First-principles data

## Ta2N (space group P-31m, #162), point defect Co_N, lowest of the nonequivalent sites, elemental-reference or zero-vacancy-energy bounds for the rich limits, equilibrium with other compounds disregarded
optB86b-vdW on r2SCAN geometries results
remark: not checked against measurements
solution energy (Ta-rich, Co from bulk Co): 2.54 eV
solution energy (N-rich, Co from bulk Co): 5.64 eV

## Cu(dmap)2 adsorbed on Al-terminated θ-CuAl2(001) precovered with 15.9 Al per nm², 1.83 nm² cell, dmap: 1-dimethylamino-2-propoxide
rev-vdW-DF2 results
remark: an adsorbed state may be short-lived
work function change on adsorption: -0.85 eV
highest harmonic wavenumber of the adsorbate: 3032 cm-1

## TiZrPb2O6 (space group R3m, #160), point defect C_i
DD-RSH-CAM results
distance from the C atom to its nearest neighbour, O (charge +4): 1.26 Å
distance from the C atom to its nearest neighbour, O (charge -2): 1.40 Å

## α-cristobalite SiO2(101) with 4.9 single Si-OH groups per nm², reaction O-SiH2(NHtBu)* → O-SiH2(NH2)* + Me2C=CH2 (alkene elimination; following O-H* + SiH2(NHtBu)2 → O-SiH2(NHtBu)* + tBuNH2; the grafted Si is bonded to one O of the surface), cell cross-section 1.63 nm² parallel to the surface
ωB97M-V//r2SCAN+rVV10 with a CCSD(T) cluster correction results
remark: not checked against measurements
activation barrier: 2.25 eV
reverse barrier (from the adsorbed products): 1.66 eV

## gas-phase ion-pair formation e⁻ + TiF(NMe2) → Ti(NMe2)⁺ + F⁻ + e⁻
B2GP-PLYP-D3(BJ)//ωB97X-D3(BJ) results
remark: not checked against measurements; an electronic state is unsure
thermochemical threshold energy at 0 K: 9.10 eV

## gas-phase reaction BMe2(OEt) → BMe2(OH) + C2H4
CCSD(T)//PBE0-D3(BJ) results
remark: not checked against measurements
reaction enthalpy at 298 K: 53.9 kJ/mol

## Cu (space group Fm-3m, #225), C-C pair (interstitial C), supercell of 108 lattice sites, C–C distance 1.34 Å, 3 shared host neighbours, the two C having 4 and 6 Cu neighbours respectively
RPBE on rescaled r2SCAN geometries results
remark: not checked against measurements
binding energy (positive if they attract): 0.026 eV

## wurtzite GaN (space group P63mc), interstitial Ti, in the lowest form on its migration path
HSE06 hybrid DFT results
remark: not checked against measurements
relaxation volume (charge +3, Fermi level at the valence band top): 16.4 Å³
relaxation volume (charge +3, Fermi level at the conduction band bottom): 34.7 Å³

## bare, unpassivated (110) RuAl, surface Al atom (bonded to 6 Ru and 3 Al, and to N of the adsorbate; 0.1 Å above the adsorbate-free surface's top heavy atom) beside intact adsorbed NH, adsorption density 1.00 nm⁻²
r2SCAN ΔSCF on r2SCAN+rVV10 geometries results
remark: its lab check passed, but had no case like this; its calibration, in a metal, may not carry over
core-level Al 2p3/2 binding energy (from the Fermi level, calibrated to one measured line): 72.04 eV

## substitutional F on the N site in the TiN(001)/m-HfO2(010)/TiN(001) MIM stack, O-rich by 3.7 per nm², interface 1, electrode-side interfacial plane, coordination 5 Ti, 9.4×10^13 cm^-2
DFT (PBEsol) results
remark: one site in one model; not checked against measurements
formation energy at the electrode's Fermi level (against F2 molecules and N2 molecules): -1.96 eV

## single gas-phase pair of neutral Co and Sn atoms, lowest-lying electronic state obtained
scalar-relativistic r2SCAN results
highest occupied orbital energy (1.3 Å apart): -3.84 eV
highest occupied orbital energy (1.4 Å apart): -4.09 eV
highest occupied orbital energy (1.5 Å apart): -3.95 eV
highest occupied orbital energy (1.6 Å apart): -4.36 eV
highest occupied orbital energy (1.8 Å apart): -4.68 eV
highest occupied orbital energy (2 Å apart): -4.80 eV

## hydroxylated monoclinic HfO2(-111), with 2.3 terminal OH and 2.3 bridging OH per nm², surface Hf atom (bonded to 6 O, and to O of the adsorbate; 1.7 Å below the adsorbate-free surface's top heavy atom) beside the adsorbed product of the step O-HfCl3* + H2O → O-HfCl2(OH)* + HCl (earlier: HfCl4 binds at O-H and loses Cl as HCl), coverage 0.76 per nm²
r2SCAN ΔSCF on r2SCAN+rVV10 geometries results
remark: its lab check passed, but had no case like this; the product may have lower forms; less sure for a transition metal in a compound
core-level Hf 4f7/2 binding-energy shift (relative to the substrate's own line): 0.09 eV
initial-state part of the Hf 4f7/2 shift (relative to the substrate's own line): 0.00 eV
final-state (screening) part of the Hf 4f7/2 shift (relative to the substrate's own line): 0.09 eV

## reaction WOCl4(g) + 5/3 Si3H8(g) → WSi2(s) + 2 SiCl2(g) + SiO(g) + 20/3 H2(g)
RPBE//rev-vdW-DF2 results
remark: this method missed its lab check, putting depositions too far uphill
electronic reaction energy: 1.15 eV
reaction free energy with each gas at 1 bar (200 °C): -3.08 eV
reaction free energy with each gas at 1 bar (300 °C): -3.87 eV
reaction free energy with each gas at 1 bar (400 °C): -4.67 eV

## one extra Ca atom in amorphous SiC:H containing 42% H, for q = +2, averaged over cells with only the lowest-energy site of each counted
r2SCAN meta-GGA results
remark: this method missed its lab check; the glass is a bond-switching model
distance from Ca to its nearest atom: 2.14 Å

## 4-formula-unit SrTiO3 perovskite supercell with 3 Ba substituted for Sr, lowest arrangement found, (110) film at 0% biaxial strain, space group Pm, pseudocubic axes a ≤ b
DFT (PBEsol) results
remark: not checked against measurements; for one orientation of the dopants
lattice constant a: 3.968 Å
lattice constant b: 3.968 Å
lattice constant c: 3.966 Å
volume per formula unit: 62.43 Å³
mean bond angle at the anions that join octahedra: 173.0 degrees
largest deviation of a cell angle from 90°: 0.1 degrees

## amorphous indium zinc oxide with an atomic In:Zn ratio of 2:1, O atom (bonded to 3 In; 3.10 Å from the defect) at interstitial H (charge -1; as H on metal; nearest metals In at 1.9 Å, In at 2.1 Å, In at 3.6 Å, In at 3.7 Å and In at 3.8 Å)
HSE06 on r2SCAN geometries results
remark: such values missed their lab check; a learned potential made the glass; usually not the lowest form at this charge
quadrupole coupling C_Q of ¹⁷O: 4.10 MHz

## reaction MoH2Cp2* + O* → MoH2(cyclo[CCHCHCHCH])(Cp)* + OH* on Mo(111)
rev-vdW-DF2 results
remark: this method missed its lab check
activation barrier from the separately adsorbed reactants: 0.75 eV

## B-doped wurtzite AlN with B on 8.33% of cation sites, zero pressure, one Al44B4N48 SQS, single-domain state
r2SCAN+rVV10 results
remark: this method missed its lab check
piezoelectric constant d33: 4.6 pm/V
piezoelectric constant d31: -1.9 pm/V
piezoelectric constant d15: -1.9 pm/V
piezoelectric constant d33,f of a clamped film (along c): 3.51 pm/V

## polar Pca2₁ Hf0.5Zr0.5O2 with cation-site fractions of 3.12% Y and 3.12% Ta, σ = 0, single SQS configuration, Hf15Zr15YTaO64
r2SCAN+rVV10 results
density: 8.250 g/cm³
effective polar phonon frequency: 307 cm-1

## ligand exchange [Si(C2HO4)(OH)3(H2O)] + C2H2O4 → [Si(C2O4)2(H2O)2] + 2 H2O in water, ligand, in any protonation state: oxalate
PBE0-D3(BJ)/SMD//B3LYP-D4 with 12 explicit outer waters results
remark: not checked against measurements, and ωB97M-V/SMD's mean absolute error on binding constants is 1.8 log units
log10 of the equilibrium constant at 25 °C: 9.6

## stack of two identically oriented WS2 monolayers gliding from the AbA BcB to the AbA CaC arrangement, biaxial strain ε = -4%, site order: bottom to top, uppercase = anion
rev-vdW-DF2 results
remark: the same calculation in r2SCAN+rVV10 missed its lab check; sensitive to the choice of valence shells
width of a shear domain wall (Frenkel-Kontorova model): 4.93 nm

## wurtzite Al0.67Sc0.33N(0001) thin-film capacitor with its top and bottom Al(111) electrodes shorted together, 8 cation planes thick, ordered alloy with zigzag chains of the rarer cation, fcc Al strained to fit the film, abrupt single-domain model, with 1/3 H added for each outermost cation at its top interface, polarized toward the top interface, planes counted from the interface that the polarization points away from
r2SCAN+rVV10 results
remark: not checked against measurements; an electrode reconstructed
mean cation Bader charge in cation plane 1: 2.22 e
mean cation Bader charge in cation plane 2: 2.23 e
mean cation Bader charge in cation plane 3: 2.22 e
mean cation Bader charge in cation plane 4: 2.23 e
mean cation Bader charge in cation plane 5: 2.23 e
mean cation Bader charge in cation plane 6: 2.23 e

## RhTe (space group P6_3/mmc, #194)
RPBE + Boltzmann transport results
remark: the same calculation in r2SCAN missed its lab check
electron mean free path at 295 K, as ρλ over the phonon-limited resistivity (along a): 4.33 nm
electron mean free path at 295 K, as ρλ over the phonon-limited resistivity (along c): 3.35 nm
current-weighted electron mean free path at 295 K (along a): 4.41 nm
current-weighted electron mean free path at 295 K (along c): 3.94 nm

## dissociation of adsorbed SiHI into adsorbed SiI and an adsorbed H atom on Si-terminated PtSi(011) (axes b < a < c)
harmonic transition-state theory on rev-vdW-DF2 results
remark: this method missed its lab check on barriers
log10 of the forward rate constant in s⁻¹ (200 °C): 9.4
log10 of the forward rate constant in s⁻¹ (300 °C): 10.1
log10 of the forward rate constant in s⁻¹ (400 °C): 10.5
log10 of the backward rate constant in s⁻¹ (300 °C, per site at unit coverages): 5.8